compound; symmetry; system; theory; remark; result; measured
RuGe₂; #12; -0.5% uniaxial strain parallel to [100]; PET-MAD-S 1.6 (machine-learned potential); -; volume 15.5 Å³ per atom; -
AlAu₃; #166; -; HSE12s; doubtful; mean Fermi speed 8.301 10⁵ m/s; -
Li₂RbKI₄; #38; -; PBEsol+D3; doubtful; directional harmonic mean hole mass ⟨1/mh*⟩⁻¹ 0.759 m₀; -
Ge₂PtSe₂S₄; #8; -; r2SCAN+rVV10; -; "avg. distance from S to its 3 NNs 2.405 Å; avg. distance from Se to its 3 NNs 2.520 Å"; -
AuKCsP; #11; at 2 GPa; GGA-PBEsol; doubtful; static dielectric constant 12.5; -
Ti; #191; +1.5% strain along [0001], no Poisson relaxation; HSE06; -; theoretical VBM–CBM gap 0.00 eV; unstrained Ti (P63/mmc): band gap = 0 eV (a metal, no gap)
SnTiGe₂O₈; #44; -; GGA-PBEsol; -; "shear sound speed (polycrystalline) 4.258 km s⁻¹; θD from the mean sound velocity 648.4 K"; -
GaAgTe₂; #160; -; vdW-DF-cx; -; lowest optical phonon frequency at Γ (imaginary shown as negative) 32.02 cm^-1; -
InCuAgMg; #216; -; r²SCAN; -; "density ρ 7.471 g/cm3; mean nearest-neighbour distance 2.820 Å; unit-cell edge length a 6.512 Å; ⟨dNN⟩ (Mg site, 8-fold coordination) 2.820 Å"; -
AlIn₂As₃; #8; -; optPBE-vdW; -; formation energy per atom -0.06 eV per atom; -
CdZn2Se3; P3m1; at 4.5 GPa; WC; -; volume 22.7 Å³ per atom; -
SrCaSeTe; #160; -; PBEsol+D3; -; volume 29.9 Å³ per atom; -
Zr₃HfC₂N₂; #47; in the unit cell of HfTi₃C₂N₂; r²SCAN; -; ρ(300 K) 7.8 μΩ cm; -
perite BiPbO₂Cl; -; -; r²SCAN; -; "lowest optical phonon frequency at Γ (imaginary shown as negative) 68.53 cm^-1; direction-averaged lattice contribution to the thermal conductivity at 300 K 2.614 W/(m K)"; -
SnHfCd₂O₆; #146; (0001) plane strained biaxially by +3%, remaining dimensions unchanged; r²SCAN; -; static dielectric constant 24.5; -
CdPt₃O₆; #65; -; r²SCAN; -; "lowest optical phonon frequency at Γ (imaginary shown as negative) 104.2 cm^-1; direction-averaged lattice contribution to the thermal conductivity at 300 K 42.95 W/(m K); mean phonon thermal conductivity κph at 300 K, excluding phonon-isotope scattering 44.19 W/(m K)"; -
Sr₆AsN; #12; -2% uniaxial strain parallel to [100]; r²SCAN; -; lowest optical phonon frequency at Γ (imaginary shown as negative) 51.80 cm^-1; -
Sr₆SeSTe₄; #12; -; r²SCAN; -; formation energy per atom -2.15 eV per atom; -
orthorhombic AgCNS; -; biaxially strained by -2% in the (001) plane; GGA-PBEsol; -; "strain energy 1.407 meV/atom; mean in-plane stress (negative in compression) -0.604 GPa"; -
Cd₃PFI₂; #6; -; AM05; -; theoretical VBM–CBM gap 0.81 eV; -
In₃CdSr₂; #8; -; r²SCAN; -; ⟨dNN⟩ (Cd site, 4-fold coordination) 2.973 Å; -
PtMoW₂; #123; -; HSE06; doubtful; mean Fermi speed 6.383 10⁵ m/s; -
MoNbNi; Ima2; -; SevenNet-0 (machine-learned potential); -; "Voigt–Reuss–Hill shear modulus 43.55 GPa; E_Hill 122.9 GPa; Poisson's ratio from the Hill-averaged bulk and shear moduli 0.411; longitudinal sound velocity vl (polycrystalline) 5.612 km s⁻¹; shear sound speed (polycrystalline) 2.183 km s⁻¹; θD from the mean sound velocity 298.8 K"; -
HfZrZnIn; P4mm; -; LDA; -; "electronic density of states near the Fermi level (within about 0.2 eV) 0.777 states/eV per atom; mean Fermi speed 3.300 10⁵ m/s"; -